formula	space group	case	functional	volume [Å³/atom]
Zn2Cd2MgO5	F222	-	MACE-MPA-0 (machine-learned potential)	14.1
PdY8	P-62m	-0.8% isotropic strain within the (0001) plane	DFT-PBEsol	28.4
C2N2Te	Cmce	-	r2SCAN+rVV10	21.5
WGe2 (tungsten digermanide)	I4/mmm	-1.2% isotropic strain within the (110) plane	HSE12s	14.6
ZrNbMo2Cr4C4	I4mm	at 2.5 GPa	HISS	11.1
NbAlSc2O7	C2/m	C2/m-ordered, unlike-pair fraction 100%	optPBE-vdW	13.4
AlPdAg5	P1	4 GPa	DFT-PBEsol	15.6
Rb2Cd2PBi	P4mm	-	PET-MAD-S 1.6 (machine-learned potential)	31.7